DFT results

GaInSc2N4 in R3m, no. 160, neutral vacant nitrogen site (next to 6 Sc), 32-atom supercell; HSE; calculated widest DOS gap near the Fermi level EF: 1.221 eV; calculated energy of the lowest unoccupied state relative to the highest occupied state: 0.000 eV